First-principles data

Compound & Case & Theory & Atomic charge of Li from Bader analysis [e] & Total net charge on the ligands (Bader) [e] & Outward shift of the Li atom [Å] & Minimum Li-surface bond length [Å] & Remaining surface coordination of the Li atom, ligands excluded \\
\hline
LiF(100) & top Li atom (originally bonded to 5 F) carrying 1 N2H4, 1.18 nm² cell & r²SCAN+rVV10 & 0.92 & 0.01 & 0.19 & 1.99 & 5 \\